DFT results

formula & symmetry & theory & remark & energy of mixing from CaO and ZnO in the Fm-3m structure [meV/atom] \\
\hline
CaO4Zn3 & Pm-3m & PBEsol & doubtful: the cell and its end members may not have kept one structure & 81.08 \\